When the interstitial-substitutional C-P pair (P on the Cu site) in Cu [Fm-3m] (108-site supercell, 1.75 Å apart, sharing no host neighbours, C beside 4 Cu) is calculated with r2SCAN, the relaxation volume change ΔV_rel on pairing is -0.3 Å3, the largest shift in position of any host atom is 0.10 Å, the partial charge on carbon from Bader analysis is -1.32 e, the shortest carbon-copper distance is 1.97 Å, the partial charge on phosphorus from Bader analysis is 0.28 e and the shortest phosphorus-copper distance is 2.27 Å.